DFT results

formula; symmetry; case; functional; remark; result
triclinic gallium orthotantalate; P1; -; AM05; doubtful: it includes the strain energy of another functional's geometry; formation energy -2.51 eV per atom
KRbCd2Co2Cl12; C2; -; PET-OMat-S (machine-learned potential); -; "VRH shear modulus G 7.32 GPa; VRH-averaged elastic modulus E 19.28 GPa; VRH Poisson's ratio 0.317; polycrystalline longitudinal sound velocity 3.096 km s⁻¹; transverse sound velocity vt of the polycrystalline aggregate 1.601 km s⁻¹; θD from elastic constants 174.0 K"
rhombohedral Zr6CSb; R-3; -; MACE-MPA-0 (machine-learned potential); -; "elastic stiffness constant C44 35.78 GPa; VRH Poisson's ratio 0.327; polycrystalline longitudinal sound velocity 4.869 km s⁻¹; transverse sound velocity vt of the polycrystalline aggregate 2.470 km s⁻¹; θD from elastic constants 301.0 K"
CrO; P42/mmc; -0.8% biaxial strain in the (001) plane; PBEsol+DMFT; -; "max. long-lived d moment (PM state) 3.726 Bohr magnetons; maximum short-time (τ = 0) d-shell moment 3.815 Bohr magnetons"
orthorhombic Zr5Tl; Cmmm; -; OFR2; -; density of states N(E) averaged over approximately EF ± 0.2 eV 1.179 states/eV per atom
hexagonal Mn2Ge; P6_3/mmc; -; PBEsol+DMFT; -; "max. long-lived d moment (PM state) 2.674 Bohr magnetons; maximum short-time (τ = 0) d-shell moment 3.045 Bohr magnetons"
Ti2TaMoGeSi; Pm; +2.4% shear strain between [001] and [010]; vdW-DF-cx; -; computed band gap Eg 0.00 eV
monoclinic HfTiSi4C6; Cm; -; GGA-PBEsol; -; atomic volume 11.6 Å³/atom
RbTe; P-62m; at 1 GPa; GGA-PBEsol; doubtful: the gap is so narrow that the bands may be inverted; hole effective mass (harmonic mean over directions) 1.109 mₑ
orthorhombic Nb3V3Fe2; Fmmm; Fmmm atomic arrangement with 50% mixed pairs; SCAN+rVV10; doubtful: it includes the strain energy of another functional's geometry; ΔE relative to the Fmmm ordered structure (75% unlike pairs) -25.7 meV/atom
trigonal Cs2La2OSe3; P3m1; -; HSE; -; atomic volume 31.5 Å³/atom
rhombohedral NaUSe4; R-3m; -; LDA; -; formation energy -0.68 eV per atom
cubic NaBa4Ta3O12; Im-3m; +3% shear, axes [110] and [001]; HSE; -; "mean NN distance 2.161 Å; minimum first-shell distance around O 1.888 Å; longest O bond length in the first coordination shell 2.069 Å"
tetragonal LaAg2Pb2; I4/mmm; -; PET-OMat-S (machine-learned potential); -; lowest optical phonon frequency at Γ (imaginary shown as negative) -31.60 1/cm
monoclinic Ir2NiCu5; C2/m; -; GGA-PBEsol; -; atomic volume 12.2 Å³/atom
Cr2W5; C2/m; -; GGA-PBEsol; -; density of states N(E) averaged over approximately EF ± 0.2 eV 0.539 states/eV per atom
trigonal Hf3Ta2TiN6; P3m1; -; GGA-PBEsol; -; "mass per unit volume 13.31 g/cc; mean NN distance 2.185 Å; a-axis length 3.029 Å; c 16.16 Å; average distance from the Ti site to its 6 nearest neighbors 2.156 Å"
Bi2Sb2STe5; R3m; -; PET-OMat-S+D3(BJ) (machine-learned potential); -; incompressibility 34 GPa
rhombohedral DyInSe2; R-3m; -; HSE; doubtful: the run may have ended in a false, metastable or unconverged electronic or spin state; computed band gap Eg 0.00 eV
monoclinic RuFeP4; P2/m; +2% (001) biaxial strain; B1WC; -; computed minimum vertical band gap 1.606 eV
trigonal GeSc4Se7; P-3m1; -; HSE12s; -; computed band gap Eg 1.64 eV
orthorhombic Sn2CuO3; Pmmn; -; rev-vdW-DF2; -; atomic volume 14.7 Å³/atom
rhombohedral LaY3Hf4O14; R-3m; -; vdW-DF2; -; effective mass of electrons 0.68 mₑ
tetragonal MgPtAu6; I4/mmm; -; r2SCAN+rVV10; doubtful: it includes the strain energy of another functional's geometry; formation energy -0.24 eV per atom